First-principles data

According to PBEsol, tin diffusion along the (10-11)[1-210] symmetric tilt grain boundary in hexagonal close-packed ruthenium (remark: the same calculation in r2SCAN missed its lab check) has a migration energy of the substitutional tin–ruthenium vacancy complex along [1-210] of 2.29 eV and a migration energy of the substitutional tin–ruthenium vacancy complex along [10-1-2] of 3.05 eV.